Computed values

- (001)-oriented NaCl-type ScSb surface, 11.8 Å film: PBEsol density of electronic states g(E) within roughly 0.2 eV on either side of the Fermi level 0.183 states/eV per atom
- orthorhombic CuVSSe in No. 25: PW91 (remark: doubtful: it includes the strain energy of another functional's geometry) formation energy per atom -0.46 eV per atom